{"formula": "reaction Al(C2H5)(Cp)* → Al(Cp)* + C2H5* on Al-terminated NiAl(100)", "xc": "r2SCAN+rVV10//rev-vdW-DF2", "remark": "this method puts whole depositions too far uphill; an adsorbate's ring lies on the surface, and has nearly left its metal", "reaction energy with each species adsorbed separately [eV]": -0.48}
{"formula": "reaction of GeCl4 with (CH3)2NNH2 to form GeCl3NHN(CH3)2 and HCl in the gas phase", "xc": "ωB97X-D3(BJ)", "entropy of the singlet transition state relative to the separated reactants at 298 K and 1 bar [J/(mol K)]": -170.6, "ZPVE term in the enthalpy barrier for the singlet channel with respect to infinitely separated reactants [kJ mol⁻¹]": -0.9}
{"formula": "h-La2O3(0001), bare", "case": "etch step CH3F(g) → CH3 (on 1 O) + F (on 3 La), with the surface's La-O formed (CH3F breaking its C-F bond), in-plane cell area of 1.20 nm²", "xc": "transition-state theory on HSE06-D3(BJ)//r2SCAN+rVV10", "remark": "not checked against measurements", "log10 of the elementary-step rate per free surface site in s⁻¹ from the gas at p = 1 Torr and T = 25 °C": -29.4, "log10 of the elementary-step rate per free surface site in s⁻¹ from the gas at p = 1 Torr and T = 250 °C": -15.8, "log10 of the elementary-step rate per free surface site in s⁻¹ from the gas at p = 1 Torr and T = 600 °C": -8.3, "log10(k/s⁻¹) for barrier crossing from the adsorbed state at 25 °C": -25.8, "log10(k/s⁻¹) for barrier crossing from the adsorbed state at 250 °C": -9.7, "log10(k/s⁻¹) for barrier crossing from the adsorbed state at 600 °C": -1.1}
{"formula": "rhombohedral perovskite LaAlO3", "case": "Al-site Mg complexed with a H interstitial, charge -2, atom: Mg with 6 O at 1.99 to 2.06 Å and 1 H at 2.09 Å, part of the defect", "xc": "r2SCAN ΔSCF", "remark": "such values missed their lab check, which had only other elements; the frozen core may make Mg's shifts 10 to 20% too large", "Mg 2p binding energy minus that of magnesium substituting for aluminum in charge state -1 [eV]": 0.08, "Mg 2p initial-state CLS vs. Mg_Al (q = -1) [eV]": 0.08, "final-state contribution to the Mg 2p core-level shift relative to Mg on the Al site in charge state -1 [eV]": 0.00}
{"formula": "amorphous oxide with a metal composition of In:Ga:Zn = 1:1:2", "case": "O atom (bonded to 2 Ga and 1 Zn; 3.32 Å from the defect) at an O vacancy (charge 0; the missing O was bonded to 2 Ga and 1 Zn; nearest metals Ga at 1.5 Å, Ga at 1.7 Å, Zn at 2.0 Å, Zn at 3.5 Å and Ga at 3.6 Å)", "xc": "DFT (r2SCAN)", "remark": "such values missed their lab check; a learned potential made the glass", "¹⁷O quadrupolar coupling constant C_Q [MHz]": 5.38, "quadrupole asymmetry parameter η": 0.55}
{"formula": "amorphous form of In2O3", "case": "H atom (neighbours In at 1.87 Å (which has 5 O); nearest O at 2.53 and 2.64 Å) at an O vacancy with one H 2.6 Å away (charge -1; as H on metal; the missing O was bonded to 4 In; the metals nearest to the vacant site are In at 1.8 Å, In at 2.1 Å, In at 2.3 Å, In at 3.0 Å and In at 3.9 Å)", "xc": "HSE06 on r2SCAN geometries", "remark": "such values missed their lab check, which had only other elements; a learned potential made the glass; it may ionize in a larger cell; metals trap two of the electrons, and in HSE06 such forms are almost never as stable as charge +1", "nuclear quadrupole coupling constant C_Q of ²H [MHz]": 0.040, "quadrupole asymmetry parameter η": 0.21}
{"formula": "biaxially strained H-covered Si(001)-(2×1), ε = +3.0%", "case": "reaction H* + H* → H2(g) (recombinative desorption; both atoms leave one Si atom) with both atoms from the first of two neighbouring top atoms that aren't dimerised (SiH-H and SiH-H), surface supercell of 2.51 nm²", "xc": "ωB97M-V//r2SCAN+rVV10", "remark": "r2SCAN+rVV10 missed its lab check on barriers; the saddle may be that of another motion", "forward activation energy, maximum minimum-to-transition-state rise [eV]": 2.07, "reverse activation barrier, largest minimum-to-saddle rise [eV]": 0.03}
{"formula": "gaseous SnCl3(NEt2)", "case": "name: trichloro(diethylamido)tin", "xc": "binary-encounter-Bethe (BEB) theory on G0W0 levels//ωB97X-D3(BJ)", "remark": "not checked against measurements", "total electron-impact ionization cross section at 70 eV [Å²]": 27.4, "total electron-impact ionization cross section at 100 eV [Å²]": 26.3, "total electron-impact ionization cross section at 200 eV [Å²]": 20.4, "total electron-impact ionization cross section at 500 eV [Å²]": 11.7, "total electron-impact ionization cross section at 1000 eV [Å²]": 7.05}
{"formula": "the reactant complex of the gas-phase insertion RhH(CO)4 + GeH2 → Rh(GeH3)(CO)4", "case": "singlet", "xc": "PW6B95-D3(BJ)//ωB97X-D3(BJ)", "remark": "not checked against measurements", "H − H(separated reactants) at 298 K [kJ mol⁻¹]": -59.8}
{"formula": "Si3N4 on Si(111)", "case": "N atom (bonded to 3 Si at 1.76 to 1.80 Å; 5.1 Å from the defect's centre; 2.9 Å into the amorphous Si3N4 from the other interface) at an N vacancy (charge 0; spin moment 1 μB; 4.2 Å into the amorphous Si3N4 from the interface) in a stack", "xc": "PBEsol ΔSCF on HSE06 geometries", "remark": "atoms' shifts narrowly missed their lab check; one small model of the interface; atoms move off their sites", "initial-state component of the N 1s binding-energy shift, referenced to the average peak position inside the pristine a-Si3N4 [eV]": 0.51, "N 1s final-state shift, referenced to the mean peak position in the interior of the pristine amorphous Si3N4 [eV]": -0.40}
{"formula": "scission of the Si-H bond of SiF3-H by HF with H3O⁺ in water", "case": "extra explicit H2O: 3, etchant: 1 mol/L, preassociated, mechanism: associative", "xc": "r2SCAN-D4/SMD//B3LYP-D4", "remark": "this method missed its lab check; the change with temperature is unreliable", "log₁₀(k_TST/s⁻¹) per bond (80 °C, [preassociated etchant] = 1 M)": 2.2}
{"formula": "zinc-blende InP", "sg": "F-43m", "case": "interstitial P, charge +3, Td symmetry, local vibrational mode: the highest of 2 found about its light atoms, 3-fold degenerate, in a phonon gap", "xc": "PBEsol at r2SCAN's lattice", "remark": "its lab check passed, but had no case like this; further local modes may be missing; may depend on the cell's size and k-points", "mode frequency (harmonic) [cm-1]": 268}
{"formula": "amorphous Ga2O3", "case": "O atom (bonded to 3 Ga; 2.76 Å from the defect) at an O vacancy holding one H (charge +1; as H on metal; the missing O was bonded to 3 Ga; nearest metals Ga at 1.7 Å, Ga at 2.1 Å, Ga at 2.3 Å, Ga at 3.3 Å and Ga at 3.3 Å)", "xc": "DFT (r2SCAN)", "remark": "not checked against measurements; a learned potential made the glass; without the cell's charged background, about 0.2 eV higher per unit of positive charge; with the core hole its sign may differ", "O 1s binding energy shift without final-state effects, relative to the O average in the defect-free film [eV]": 0.31, "initial-state oxygen 1s core-electron binding energy minus that of the same atom without the defect [eV]": 0.52}
{"formula": "a-InGaZnO4 (low density, 5.24 g/cc)", "case": "In atom (bonded to 4 O; 3.83 Å from the defect) at an O vacancy with one H 2.8 Å away (charge -1; as H on metal; the missing O was bonded to 2 Ga and 2 Zn; the metals nearest to the vacant site are Ga at 1.5 Å, Ga at 1.6 Å, Zn at 2.5 Å, Zn at 2.8 Å and Ga at 3.6 Å)", "xc": "DFT (r2SCAN)", "remark": "not checked against measurements; a learned potential made the glass; metals trap two of the electrons, and in HSE06 such forms are almost never as stable as charge +1; without the cell's charged background, about 0.2 eV higher per unit of positive charge; with the core hole its sign may differ", "In 1s binding energy shift without final-state effects, relative to the In average in the defect-free film [eV]": 0.26, "initial-state indium 1s core-electron binding energy minus that of the same atom without the defect [eV]": -0.08}
{"formula": "amorphous gallium zinc oxide with an atomic Ga:Zn ratio of 2:1", "case": "Ga atom (bonded to 4 O; 3.98 Å from the defect) at interstitial H (charge -1; as a hydroxyl; nearest metals Ga at 2.4 Å, Zn at 2.5 Å, Zn at 2.7 Å, Ga at 3.2 Å and Ga at 3.2 Å)", "xc": "DFT (r2SCAN)", "remark": "not checked against measurements; a learned potential made the glass; metals trap two of the electrons; without the cell's charged background, about 0.2 eV higher per unit of positive charge; with the core hole its sign may differ", "Ga 1s binding energy shift without final-state effects, relative to the Ga average in the defect-free film [eV]": 0.07, "initial-state gallium 1s core-electron binding energy minus that of the same atom without the defect [eV]": 0.00}
{"formula": "atomic N adsorbed on hydroxylated α-Al2O3(1-102), with 4.1 terminal OH and 4.1 bridging OH per nm²", "case": "surface concentration 0.82E14 cm-2", "xc": "rev-vdW-DF2//r2SCAN+rVV10", "remark": "not checked against measurements; at best metastable, as a reacted form is lower in r2SCAN+rVV10; a bond of the surface opens", "binding energy to the surface (negative if bound) [eV]": -1.44, "ΔE_ads relative to ½ N2(g) [eV]": 3.71}
{"formula": "amorphous gallium zinc oxide with an atomic Ga:Zn ratio of 1:1", "case": "O atom (bonded to 2 Ga and 1 Zn; 3.10 Å from the defect) at interstitial H (charge +1; as a hydroxyl; nearest metals Ga at 2.3 Å, Ga at 2.3 Å, Zn at 2.4 Å, Ga at 2.7 Å and Zn at 3.0 Å)", "xc": "LAK on r2SCAN geometries", "remark": "such values missed their lab check; a learned potential made the glass; includes a lasting rearrangement of the glass; the sign means little, as η is near 1", "¹⁷O quadrupolar coupling constant C_Q [MHz]": 4.26}
{"formula": "Al on In's site with added F near the interface of amorphous HfO2 on amorphous In2O3", "case": "6.7 Å into the amorphous In2O3 from interface 1", "xc": "TASK", "remark": "one site in one model; a metastable level in HSE06; the glass itself may hold the carrier; includes a wider rearrangement of the stack; involves a charge at which the stack's own anions bond to each other; the same calculation in HSE06 missed its lab check", "Fermi level above the amorphous In2O3 VBM at which charge states +1 and 0 have equal formation energy [eV]": 0.99}
{"formula": "Si2CN4", "sg": "Aea2, No. 41", "case": "C-site Y", "xc": "r2SCAN with HSE06 band edges", "remark": "such peaks were too low in GaN; this method missed its lab check on levels", "emission peak energy for radiative electron capture in charge state 0 [eV]": 1.69}
{"formula": "amorphous La2Si2O7", "case": "one N2 molecule", "xc": "PBE0-D3(BJ) on r2SCAN+rVV10 geometries", "remark": "not checked against measurements; a learned potential made the glass; in some cells a lower path may be missing, or what the saddle joins is unconfirmed, or the top is approximate, as no saddle converged, or a lower site may be missing, or the barrier is only a lower bound for its path, or one of the path's saddles is unconfirmed, so the barrier may be too low", "activation energy for diffusion, from the most stable site to the top of the easiest path through the glass (median of 5 cells) [eV]": 1.95}
{"formula": "Mo3Al", "sg": "Pm-3n, No. 223", "case": "vacancy-assisted Y migration, replacing molybdenum, with a molybdenum-site vacancy as its partner", "xc": "PBEsol on r2SCAN geometries", "remark": "not checked against measurements", "solute–vacancy binding energy (positive = attractive) [eV]": 1.62}
{"formula": "polar orthorhombic (Pca21) ZrO2 with N on 1.56% of the anion sites and Cl on 1.56% of the anion sites", "case": "zero external stress, Zr32O62NCl periodic cell, one domain, index 1 for the long axis and 3 for the polar axis, pointing along P relative to fluorite", "xc": "DFT (LDA)", "remark": "not checked against measurements", "d33 [pm/V]": -3.4, "d31 [pm/V]": -0.8, "d32 [pm/V]": -2.9, "d15 [pm/V]": -2.2, "d24 [pm/V]": 8.9, "d33,f of a substrate-clamped film along the c axis [pm/V]": -4.73}
{"formula": "metathesis reaction MoH3Cl + SiH4 → MoH4 + SiH3Cl in the gas phase", "xc": "r2SCAN-D4//ωB97X-D3(BJ)", "remark": "not checked against measurements; the saddle lies below the separated products", "enthalpy of activation at 298 K (triplet pathway, from separated reactants) [kJ mol⁻¹]": 63.4}
{"formula": "Br-covered buckled-dimer Si0.5Ge0.5(100)-p(2×2) (8.2 Br per nm², starting from the bare surface)", "case": "reaction 1/2 Br2(g) → Br(surface), cell area 1.23 nm²", "xc": "RPBE//r2SCAN+rVV10", "remark": "r2SCAN+rVV10 missed its lab check on metals; a rebuilt layer, which a real surface needn't reach; one random arrangement of the alloy", "avg. reaction energy, initial coverage 6.5 nm⁻², final coverage as stated [eV]": -0.29}
{"formula": "elementary step Co(CH2CHCH2)(CO)3* → Co(CO)3* + CH2CHCH2* on CoSi(100) (Co/Si termination) precovered with 15.4 H per nm²", "case": "A = 1.56 nm²", "xc": "optB88-vdW//rev-vdW-DF2", "remark": "the same calculation in rev-vdW-DF2 missed its lab check on clean surfaces' barriers; an adsorbed state may be short-lived; DFT didn't follow the whole path", "forward barrier E_a,fwd, referenced to the adsorbed reactant [eV]": 0.70}
{"formula": "HfZrO4", "sg": "Pc", "case": "N on O's site next to N on O's site, polar orthorhombic phase, Hf and Zr in alternate (001) planes, charge +3, spin 1/2, on the O site with 2 Hf and 1 Zr at a mean 2.11 Å and the O site with 2 Hf and 2 Zr at a mean 2.19 Å, about C1 symmetry, nucleus: Hf with 6 O at 1.96 to 2.35 Å and 2 N at 2.21 to 2.70 Å, 2.7 Å from the atom with the most spin", "xc": "PBEsol on HSE06 geometries", "remark": "the isotropic part lacks core polarization", "isotropic hyperfine coupling constant of ¹⁷⁷Hf [MHz]": 67.2, "dipolar ¹⁷⁷Hf hyperfine coupling constant T (A∥ = a_iso + 2T) [MHz]": 6.85}
{"formula": "4H-SiC", "sg": "P63mc", "case": "Re on Si's site, 4H polytype, charge +2, spin 1/2, on the quasi-cubic site of Si, about C1 symmetry, nucleus: Si with 4 C at 1.86 to 1.93 Å, 3.11 Å from the atom with the most spin", "xc": "hybrid DFT (HSE06)", "Voronoi spin population of the atom [electrons]": 0.014, "spin-up minus spin-down s occupation in the atom's PAW sphere [electrons]": 0.004, "p contribution to the site's PAW-sphere spin magnetisation [electrons]": 0.008, "N_d↑ − N_d↓ in the atom's PAW sphere [electrons]": 0.001}
{"formula": "zircon-type HfSiO4", "case": "Hf-site La complexed with the O vacancy, charge state -1", "xc": "DFT (r2SCAN)", "remark": "the vacancy's electrons may be shared out unevenly", "mean QTAIM charge q(O) of 4 atoms 3.3 Å from the centre of the defect [e]": -1.49, "mean QTAIM charge q(O) of 3 atoms 3.4 Å from the centre of the defect [e]": -1.48}
{"formula": "Ru(0001) surface with a (2×2) overlayer of O in hcp hollows at 0.25 ML coverage", "case": "band of the umbrella of CH3 bonded to Al and Ru (one mode per cell) at the reacting site after the step AlMe3 → AlMe2* + Me*, simulation cell of 1.0 nm²", "xc": "DFT-PBEsol", "remark": "not checked against measurements; the product may have lower forms", "per-cell infrared absorption intensity for light polarized normal to the surface [km/mol]": 4.9}
{"formula": "baddeleyite (ZrO2)", "case": "Zr-site Cr, charge 0, spin 1, about C1 symmetry, nucleus: O with 1 Cr at 1.79 Å and 2 Zr at 2.25 to 2.27 Å, 1.79 Å from the atom with the most spin", "xc": "r2SCAN on HSE06 geometries", "¹⁷O quadrupolar coupling constant C_Q [MHz]": 3.38, "Voronoi spin population of the atom [electrons]": -0.050}
{"formula": "amorphous Na2Si2O5", "case": "one N2 molecule, at one cell's bottleneck, in a ring of 2 Na, 4 Si and 6 O atoms, centred 2.23 Å from the nearest atom of the undisturbed glass, closest contact N to Na 2.44 Å", "xc": "rev-vdW-DF2 on r2SCAN+rVV10 geometries", "remark": "not checked against measurements; a learned potential made the glass", "activation energy of permeability (peak of the lowest-barrier path across the glass, gas-phase reference) [eV]": 1.46, "diffusion barrier (highest point on the lowest-barrier path through the glass, relative to the lowest-energy site) [eV]": 1.71}
{"formula": "initially bare Al(100), after adsorbing 12.6 S per nm²", "case": "reaction 1/2 S2(g) → S(surface), 1.27 nm² cell", "xc": "rev-vdW-DF2//r2SCAN+rVV10", "remark": "r2SCAN+rVV10 missed its lab check; a rebuilt layer, which a real surface needn't reach", "avg. reaction energy, zero to current coverage [eV]": -2.58, "avg. reaction energy, initial coverage 9.4 nm⁻², final coverage as stated [eV]": -2.73}